DFT results

crystal & space group & system & functional & remark & result \\
\hline
L12 CuAu$_3$ & - & platinum substituting for copper, 1 out of 8 & revPBE & - & average DOS within approximately ±0.4 eV of the Fermi level 0.295 states/eV per atom \\
Mg$_4$SiGe & P4/mmm & (101) surface, d$_{slab}$ = 14.5 Å & PBE & - & ionization energy 3.29 eV \\
Ta$_2$ZrC$_3$ & P$\bar{3}$m1 & neutral hydrogen interstitial, simulation box of 24 atoms & PBE & - & average DOS within approximately ±0.4 eV of the Fermi level 0.293 states/eV per atom \\
SnGeO$_4$ & Cmmm & (010) surface, d$_{slab}$ = 6.6 Å & r2SCAN & - & ionization energy 8.06 eV \\
TiZrSi$_4$ & Pmmn & - & LDA & - & ΔH$_f$ -0.71 eV atom⁻¹ \\
C15 V$_2$Ta & - & - & rVV10 & - & average DOS within approximately ±0.4 eV of the Fermi level 1.377 states/eV per atom \\
Al6C3SeS2 & P31m & (10-10) surface, 10.4 Å film & HSEsol & - & ionization energy 5.30 eV \\
TiSiC$_2$ & P3m1 & nitrogen substituting for carbon (next to 1 Si and 3 Ti), biaxially strained by -1.5% in the ordered crystal's own (0001) plane, 1 out of 16 & B3LYP & - & computed widest gap in the density of states around E$_F$ 1.335 eV; net spin magnetic moment per cell 1 μB; largest atomic spin magnetic moment 0.128 μB \\
TiLiO$_2$ & I4$_1$/amd & - & r2SCAN+rVV10 & - & computed bandgap 0.00 eV \\
MoTiBa$_3$O$_8$ & R3m & - & PBEsol & - & length of lattice vector a 5.900 Å; c lattice constant 21.33 Å \\
ZnCdMg$_2$O$_4$ & Pmm2 & neutral missing zinc atom, 32-atom supercell, referenced to the pure elements & LDA & doubtful: it includes the strain energy of another functional's geometry & formation energy 4.77 eV \\
BiPd$_4$Ba$_2$As$_3$ & I4mm & - & rVV10 & - & average DOS within approximately ±0.4 eV of the Fermi level 0.584 states/eV per atom \\
TiHfSr$_2$O$_6$ & P4/mbm & - & PBEsol & - & ΔH$_f$ -3.39 eV atom⁻¹ \\
RhGe & Pnma & (001) surface, 12.9 Å film & PBEsol & - & E$_{surf}$ 1.80 J m-2 \\
HfSnO4 & P-3m1 & N substituting for O (next to 3 Sn), 1 in 16 & PBE+D3(BJ) & - & net spin magnetic moment per cell 0.999 μB \\
Co$_3$CrSi$_4$ & R3 & neutral missing silicon atom (next to 6 Co, 1 Cr and 6 Si), 32-atom supercell, referenced to the pure elements & MACE-MPA-0 (machine-learned potential) & - & formation energy 2.43 eV \\
Sn$_2$Pb$_3$Se$_2$Te$_3$ & Imm2 & (010) surface, d$_{slab}$ = 6.3 Å & HSE06 & - & computed bandgap 1.08 eV \\
PbSi$_2$N$_4$ & Pm & - & PBE+D3(BJ) & - & electron band mass 0.38 mₑ \\
SnTiS$_3$Se & P3m1 & neutral antisite sulfur on the tin sublattice, simulation box of 24 atoms & r2SCAN & - & computed widest gap in the density of states around E$_F$ 0.412 eV; computed energy gap between occupied and unoccupied states 0.412 eV \\
Sn$_2$ZrTiS$_8$ & C2/m & - & optB86b-vdW & - & ΔH$_f$ -1.01 eV atom⁻¹ \\
Mo$_3$W$_2$Ta$_2$ & C2/m & - & LDA & - & average DOS within approximately ±0.2 eV of the Fermi level 0.451 states/eV per atom \\
gallium(III) arsenide & - & neutral missing gallium atom, 32-atom supercell, Ga-rich conditions & r2SCAN & doubtful & formation energy 3.81 eV \\
AlGa$_2$In$_2$P$_5$ & R3m & (11$\bar{2}$0) surface, d$_{slab}$ = 6.0 Å & PBE & - & E$_{surf}$ 0.70 J m-2 \\
Fe4PtNi3 & Cmmm & Ir substituting for Pt, 1 in 4 & PBE & - & length of lattice vector a 5.136 Å; lattice parameter b 7.278 Å; c lattice constant 5.143 Å; average of the 12 shortest interatomic distances from the doping site 2.572 Å; atomic volume change ΔΩ/Ω$_0$ -0.388 % \\